transition-state theory on r²SCAN+rVV10 (no better than guessing on published processes) run on bare Ru(0001) versus amorphous HfO2 with 6.7 OH per nm², initial uptake of tetrakis(dimethylamido)hafnium after the inhibitor butylphosphonic acid (100 Pa; a full layer wherever it stays), precursor at 10 Pa (remark: this method missed its lab check on sticking probabilities; first steps on ideal surfaces, not a film's selectivity; one patch of a glass that a learned potential made; this approach missed its lab check on selectivity; uptake on HfO2 is rough; uptake on Ru(0001) may be too low) finished: log10 of the Ru(0001)/HfO₂ uptake rate ratio at 150 °C = -60.6, log10 of the Ru(0001)/HfO₂ uptake rate ratio at 250 °C = -48.8